Simulation summary

| Formula | Symmetry | Case | Functional | Surface energy σ [J/m²] |
|---|---|---|---|---|
| As₂Bi₄Te₃ | P3̄m1 | (0001) facet | r2SCAN+D4 | 0.2 |